Computed values

When Mo4SSeTe6 (Pm) is calculated with rev-vdW-DF2, the unit-cell parameter a is 5.978 Å, the cell length b is 3.457 Å, the unit cell dimension c is 13.87 Å, the volumetric mass density is 7.305 g cm⁻³, the ⟨dNN⟩ is 2.605 Å and the ∠(a, c) of the conventional cell is 90.03 degrees. When In2Al3B3N8 (Pm, no. 6) is calculated with DFT (r2SCAN), the harmonic mean of the directional hole effective masses is 0.623 m0.